CdZn4Se3Te2 in R3m / Stillinger-Weber (force field) (remark: without LO-TO splitting) / highest optical phonon frequency at Γ: 320 cm-1